First-principles data

compound, symmetry, theory, result
Li4MnW3O12, "P2, #3", r2SCAN+U shifted to the HSE06 gap, long-wavelength limit of the optical refractive index n_∞ 2.09; high-frequency relative permittivity 4.36; real part of the complex refractive index at 589 nm 2.16; long-wavelength refractive-index anisotropy 0.107; birefringence (λ = 589 nm) 0.104; reciprocal dispersive power 18
C7H2N4O4, "P2_1/c, #14", r2SCAN+rVV10 shifted to the HSE06 gap, "computed absorption onset relative to the band gap 0.06 eV; lowest photon energy with direct absorption coefficient α_dir ≥ 10 μm⁻¹ 2.40 eV; optical absorption coefficient for vertical transitions at a wavelength of 589 nm 0.00 per μm; ideal solar cell efficiency η (thickness L = 0.5 μm, direct absorption) 15.3 %"
Ti4Ni2Al5, "P2/m, #10", r2SCAN meta-GGA, Ti 3d partial density of states at the Fermi level per eV per Ti atom 0.87; Ni 3d partial density of states at the Fermi level per eV per Ni atom 0.42; Al 3p partial density of states at the Fermi level per eV per Al atom 0.17
iridium, "R-3m, #166", r2SCAN meta-GGA, Ir 5d partial density of states at the Fermi level per eV per Ir atom 0.97
NbCrP, "Pnma, #62", r2SCAN meta-GGA, single-crystal elastic constant C44 157 GPa; single-crystal elastic constant C55 125 GPa; single-crystal elastic constant C66 161 GPa
Sr2MnUS5, "Cmc2_1, #36", r2SCAN meta-GGA, Mn-site μ_spin magnitude (incl. SOC) 4.04 Bohr magnetons; U-site μ_spin magnitude (incl. SOC) 1.73 Bohr magnetons
Sc3As2, "Pnma, #62", r2SCAN meta-GGA, average QTAIM atomic volume of Sc 13.5 Å3; average QTAIM atomic volume of As 31.1 Å3
VRu2Ir, "P1, #1", r2SCAN meta-GGA, n(V 3d) per atom summed over filled states 3.8; occupied V 3d band centre relative to E_F -2.12 eV; n(Ru 4d) per atom summed over filled states 7.2; occupied Ru 4d band centre relative to E_F -2.99 eV; n(Ir 5d) per atom summed over filled states 7.8; occupied Ir 5d band centre relative to E_F -3.86 eV